| Compound | Space group | Case | Method | Remark | Result |
|---|---|---|---|---|---|
| BaLa2ZnS5 | I4/mcm | vanadium substituting for Zn, under the most favorable growth conditions for the defect | r2SCAN with HSE06 band edges | further charges may be stable | formation energy E_f of the defect with charge +3 for a Fermi level at the top of the valence band -1.95 eV; formation energy E_f of the defect with charge +2 for a Fermi level at the top of the valence band -1.60 eV; formation energy E_f of the defect with charge +1 for a Fermi level at the top of the valence band -0.79 eV; formation energy E_f of the defect with charge 0 for a Fermi level at the top of the valence band 0.68 eV |
| ZrO2 | Pca21 | Pt on Zr's site | DD-RSH-CAM | - | emission FWHM at 300 K for hole capture in charge state -1 0.79 eV |
| BaLa2CoS5 | I4/mcm | (001) slab, terminated by a half-occupied layer of S, with La2S beneath, from the bulk band edges | HSE06 | - | valence band maximum below the vacuum level 6.52 eV |
| HgSTe (Te content 76.2%) | P3221 | substitutionally disordered alloy | HSE06 | - | calculated band gap with SOC 1.18 eV; calculated smallest direct gap 1.37 eV; calculated bandgap bowing coefficient b 0.30 eV |
| wurtzite GaN | - | Al substituting for Ga complexed with F substituting for N | r²SCAN | - | (0/+2) CTL above the VBM 1.97 eV |
| Hf3TiO8 | I-42m | Cl on O's site, site 8i at 0.22 0.22 0.41 | r2SCAN with HSE06 band edges | - | emission FWHM at 300 K for hole capture in charge state 0 0.50 eV |
| Y11Ni4In9 | Cmmm | (010) slab, terminated by a half-occupied layer of In, with 2 In beneath and, on the other side, terminated by a half-occupied layer of In, with 2 Y beneath | r²SCAN | - | average surface energy 1.26 J m⁻²; mean direction-averaged surface stress (tensile positive) 0.4 N/m |
| MgZnSe2 | I-42d | Zn on Se's site, in the growth that favours it most | r2SCAN+rVV10 with HSE06 band edges | further charges may be stable | formation energy E_f of the defect with charge +4 for a Fermi level at the top of the valence band -0.36 eV; formation energy E_f of the defect with charge +3 for a Fermi level at the top of the valence band -0.13 eV; formation energy E_f of the defect with charge +2 for a Fermi level at the top of the valence band -0.09 eV; formation energy E_f of the defect with charge +1 for a Fermi level at the top of the valence band 1.46 eV; formation energy E_f of the defect with charge 0 for a Fermi level at the top of the valence band 3.18 eV; formation energy E_f of the defect with charge -1 for a Fermi level at the top of the valence band 6.01 eV |
| NaGa2UBr8 | P2/m | - | r2SCAN+rVV10 | - | size of the spin moment per uranium atom with spin-orbit interaction included 1.37 μB |
| Sc6WO12 | R-3 | O vacancy, site (0.02, 0.22, 0.39), multiplicity 18, Wyckoff letter f | r2SCAN with HSE06 band edges | further charges may be stable | emission FWHM at 300 K for hole capture in charge state +1 0.65 eV |
| Mg5Se4S | Immm | Fe on Mg's site, site 4i at 0 0 0.2 | r2SCAN with HSE06 band edges | - | zero-phonon line for electron capture in charge state +1 1.86 eV; Franck–Condon relaxation energy on electron trapping by the +1 charge state 0.38 eV; avg. phonon energy (e⁻ capture at q = +1) 29 meV; Huang–Rhys factor (lower bound) for electron capture in the +1 charge state 12.9; classical barrier height Eb for radiationless electron capture at defect charge +1 1.47 eV; photoluminescence peak energy for radiative recombination of a conduction-band electron with the defect in charge state +1 1.49 eV |
| Rb2PdI6 | Fm-3m | (110) surface, ending in 2 I over Rb2PdI2 | r2SCAN+rVV10 | - | work function Φ 5.80 eV |
| Y3AsO6 | Cmc21 | (010) slab, As-terminated, with 2 O, O and 2 Y beneath, from the bulk band edges | HSE06 | - | E_vac − E_CBM 0.74 eV |
| InSbSe | Pm | small electron polaron | r2SCAN+rVV10 | no self-trapped carrier was found | trapping energy 0.00 eV |
| Sr2Bi2O2S3 | C2/m | Bi vacancy | r2SCAN with HSE06 band edges | further charges may be stable | FWHM at 300 K of the luminescence from electron capture by a centre of charge -2 0.46 eV |
| Sr2PO3N | Pnma | Li substituting for Sr, Wyckoff 4c, x = 0.16, y = 0.25, z = 0.58 | r2SCAN with HSE06 band edges | further charges may be stable | zero-phonon line for electron capture in charge state 0 3.98 eV; Franck–Condon relaxation energy on electron trapping by the 0 charge state 1.26 eV; photoluminescence peak energy for radiative recombination of a conduction-band electron with the defect in charge state 0 2.72 eV; FWHM at 300 K of the luminescence from electron capture by a centre of charge 0 0.75 eV |
| BN | P63/mmc | H diffusing interstitially, hexagonal, q = +1 | HSE06 | - | barrier to migration along the (0 0 1) plane 0.86 eV |
| Yb2(C2O4)(HPO3)2·4H2O | P-1 | (100) slab, terminated by OH (out of OH2), with H (out of OH2) and O beneath, from the bulk band edges | HSE06 | - | valence band maximum below the vacuum level 8.55 eV |
| YAuSn | P63mc | (10-12) slab, Au-terminated, with Sn beneath and, on the other side, Sn-terminated, with Y2Au beneath | r²SCAN | - | average surface energy 1.08 J m⁻²; mean direction-averaged surface stress (tensile positive) 1.3 N/m |
| rutile HfO2 | P42/mnm | Ta on Hf's site | r2SCAN with HSE06 band edges | - | ZPL energy for hole capture by the 0 charge state 4.39 eV; lattice relaxation energy for hole capture by the 0 charge state 1.12 eV; mean phonon energy Eph for capture of a hole by the 0 charge state 78 meV; S (Huang–Rhys, lower bound) for h⁺ capture at q = 0 14.4; classical activation energy for non-radiative capture of a hole by the defect with charge 0 2.39 eV; vertical emission energy for radiative hole capture by the 0 state 3.27 eV |
| Y2Ni3Si5 | Ibam | (101) slab, Ni-terminated, with Si beneath | r²SCAN | - | out-of-plane displacement of outer nickel atoms (positive away from the slab centre) -0.31 Å |
| Mg3Pd4Ga | I4/mmm | (101) slab, Mg-terminated, with Pd and Mg beneath | r²SCAN | - | work function Φ 3.63 eV |
| ZrAuZn4 | P6/mmm | (0001) surface, ending in half a plane of Au over 2 Zn | r²SCAN | - | surface energy σ 1.08 J m⁻² |
| CrOF | Cmcm | - | r2SCAN+U+rVV10 | - | net magnetisation M of the isolated layer 3 μB per formula unit; monolayer thickness t (top to bottom atomic plane) 4.20 Å; repeat distance per layer in the bulk 6.51 Å; closest interlayer contact distance 2.77 Å |